Simulation summary

Within HSE06 hybrid DFT, a neutral vacant ytterbium site in YbCuSb (ytterbium copper antimonide) [P6$_3$/mmc] (vs. pure elements, 24 atoms/cell) (remark: doubtful: it includes the strain energy of another functional's geometry) is found to have an E$_f$ of 3.38 eV.
A neutral vacant sodium site (16-fold site) in intermetallic Na$_2$AuSn$_3$ [P6$_3$/mmc] (vs. pure elements, 24 atoms/cell) was studied in PET-OMAD-S (machine-learned potential), where its E$_f$ equals 1.13 eV.
Within HSE06 hybrid DFT, a neutral Ca vacancy in CaRh3GaGe [P-6m2] (36-atom cell, from the pure elements) (remark: doubtful: it includes the strain energy of another functional's geometry) is found to have an E$_f$ of 4.10 eV.
Within r²SCAN+D4, a neutral P vacancy (site 4 of 4) in In4P2AsSb [Pm] (32-atom cell, from the pure elements) (remark: doubtful: it includes the strain energy of another functional's geometry) is found to have an E$_f$ of 2.53 eV.
Within DFT-LDA, neutral silver on the gold site in intermetallic NiAuAgIn$_2$ [P3m1] (vs. pure elements, 30 atoms/cell) (remark: doubtful: it includes the strain energy of another functional's geometry) is found to have an E$_f$ of 0.28 eV.
A neutral vacant palladium site in Ba$_2$YPdO$_6$ (barium yttrium palladium oxide) [Fm$\bar{3}$m] (vs. pure elements, 40 atoms/cell) was studied in DFT (PBEsol), where its E$_f$ equals 8.94 eV.
A neutral vacant nitrogen site (site 4 of 5) in InAl$_5$N$_5$P [Cm] (vs. pure elements, 36 atoms/cell) was studied in DFT-LDA (remark: doubtful: it includes the strain energy of another functional's geometry), where its E$_f$ equals 2.99 eV.
A neutral vacant sulfur site (next to 3 Ta) in TaSn$_3$S$_2$Se$_6$ [P3m1] (vs. pure elements, 36 atoms/cell) was studied in PET-MAD-S 1.6 (machine-learned potential) (remark: doubtful: it includes the strain energy of another functional's geometry), where its E$_f$ equals 2.68 eV.